Computed values

DFT-r2SCAN gives orthorhombic Pd1 Rh1 Te3 in Cmc21 an ε2 at 3 eV excluding the intraband (Drude) term of 14 and an ε2 at 5 eV excluding the intraband (Drude) term of 5.6. DFT-r2SCAN predicts that Y3RhPd2 in Cmmm has an ε2 at 0.5 eV excluding the intraband (Drude) term of 28, an ε2 at 0.75 eV excluding the intraband (Drude) term of 19, an ε2 at 1 eV excluding the intraband (Drude) term of 16, an ε2 at 1.25 eV excluding the intraband (Drude) term of 16, an ε2 at 1.5 eV excluding the intraband (Drude) term of 13 and an ε2 at 2 eV excluding the intraband (Drude) term of 8.0. DFT-r2SCAN predicts that orthorhombic Ba1 Ga5 Pt3 in Cmcm has an ε2 at 3 eV excluding the intraband (Drude) term of 9.8 and an ε2 at 5 eV excluding the intraband (Drude) term of 6.1. r2SCAN+rVV10 predicts that triclinic H3 Hg2 S2 in P1 has an ε2 at 0.5 eV excluding the intraband (Drude) term of 0.00, an ε2 at 0.75 eV excluding the intraband (Drude) term of 0.00, an ε2 at 1 eV excluding the intraband (Drude) term of 0.00, an ε2 at 1.25 eV excluding the intraband (Drude) term of 0.00, an ε2 at 1.5 eV excluding the intraband (Drude) term of 0.00 and an ε2 at 2 eV excluding the intraband (Drude) term of 1.3. DFT-r2SCAN gives TaNb12Sn3 in Pmmm an ε2 at 0.5 eV excluding the intraband (Drude) term of 117, an ε2 at 0.75 eV excluding the intraband (Drude) term of 76, an ε2 at 1 eV excluding the intraband (Drude) term of 55, an ε2 at 1.25 eV excluding the intraband (Drude) term of 44, an ε2 at 1.5 eV excluding the intraband (Drude) term of 36 and an ε2 at 2 eV excluding the intraband (Drude) term of 26. DFT-r2SCAN gives MgHfCu2 in P4/mmm an ε2 at 3 eV excluding the intraband (Drude) term of 8.1 and an ε2 at 5 eV excluding the intraband (Drude) term of 8.2. DFT-r2SCAN gives tetragonal Ba1 Cu2 Ga2 in I4/mmm an ε2 at 0.5 eV excluding the intraband (Drude) term of 18, an ε2 at 0.75 eV excluding the intraband (Drude) term of 16, an ε2 at 1 eV excluding the intraband (Drude) term of 17, an ε2 at 1.25 eV excluding the intraband (Drude) term of 23, an ε2 at 1.5 eV excluding the intraband (Drude) term of 31 and an ε2 at 2 eV excluding the intraband (Drude) term of 14. DFT-r2SCAN gives monoclinic As1 N2 S2 Y6 in C2/m an ε2 at 0.5 eV excluding the intraband (Drude) term of 34, an ε2 at 0.75 eV excluding the intraband (Drude) term of 19, an ε2 at 1 eV excluding the intraband (Drude) term of 13, an ε2 at 1.25 eV excluding the intraband (Drude) term of 13, an ε2 at 1.5 eV excluding the intraband (Drude) term of 12 and an ε2 at 2 eV excluding the intraband (Drude) term of 6.8.